Computed values

| Formula | Symmetry | Case | experimental value | Method | Result |
|---|---|---|---|---|---|
| Ta2Nb4CN5 | Pmm2 | - | - | r²SCAN | cell parameter a 2.872 Å; unit cell dimension b 2.968 Å; length of lattice vector c 15.39 Å |
| AlLuO3 | Pm-3m, No. 221 | - | AlLuO3 (perovskite, Pnma): density = 8.34 g/cm³ (single crystal) | HSE06 | cell parameter a 3.655 Å; density ρ 8.500 g/cm^3; average nearest-neighbor distance ⟨dNN⟩ 1.979 Å; average distance between Lu and its 12 nearest neighbours 2.584 Å |
| ScTiCu4GaAl | P4/mmm | - | - | r²SCAN | cell parameter a 4.259 Å; length of lattice vector c 6.125 Å |
| Ca2Ni3As4 | P4mm | Ge substituting for As (5-fold site), 1 in 16 | - | r²SCAN | cell parameter a 4.063 Å; length of lattice vector c 9.600 Å; average bond length at the dopant site (5 nearest neighbors) 2.387 Å; change in cell volume per atom 0.145 % |
| MoPt3 | P4/mmm | Mn substituting for Mo, 1 in 9 | - | r²SCAN | cell parameter a 2.751 Å; length of lattice vector c 8.042 Å; average bond length at the dopant site (12 nearest neighbors) 2.758 Å; change in cell volume per atom -0.055 % |
| Pt2Al | Fm-3m | Pd substituting for Pt, 1 in 16 | - | r²SCAN | cell parameter a 5.777 Å; average bond length at the dopant site (4 nearest neighbors) 2.506 Å; change in cell volume per atom 0.024 % |
| PtZrSi | P63mc, No. 186 | - | - | r²SCAN | cell parameter a 4.218 Å; length of lattice vector c 6.694 Å |
| TiWSi | Pnma | - | - | r²SCAN | cell parameter a 6.714 Å; unit cell dimension b 3.362 Å; length of lattice vector c 8.060 Å |
| antifluorite Li2O | - | K at the Li position (K_Li), 1 in 32 | - | HSE06 | cell parameter a 4.664 Å; average bond length at the dopant site (4 nearest neighbors) 2.335 Å; change in cell volume per atom 6.509 % |
| CuAuSrSi2 | I-4m2, No. 119 | Zn at the Cu position (Zn_Cu), 1 in 5 | - | r²SCAN | cell parameter a 4.279 Å; length of lattice vector c 10.21 Å; average bond length at the dopant site (4 nearest neighbors) 2.588 Å; change in cell volume per atom 0.736 % |
| Ru3Co5Si8 | R3 | Pt substituting for Co (next to 7 Si), 1 in 10 | - | PBEsol | cell parameter a 6.417 Å; length of lattice vector c 15.77 Å; average bond length at the dopant site (7 nearest neighbors) 2.498 Å; change in cell volume per atom 1.689 % |
| Co7Ru5 | P3m1, No. 156 | Mn at the Co position (Mn_Co) (site 1 of 7), 14.3% Mn | - | r²SCAN | cell parameter a 2.642 Å; length of lattice vector c 24.49 Å; average bond length at the dopant site (12 nearest neighbors) 2.627 Å; change in cell volume per atom 2.014 % |